Computed values

* monoclinic ZrSe2S (P21/m): r2SCAN+rVV10 static dielectric constant ε_0 13.1